Task: estimate the rVV10 result for Sc2SeSCl2 (Pmm2).
Answer: average volume per atom 24.1 Å3/atom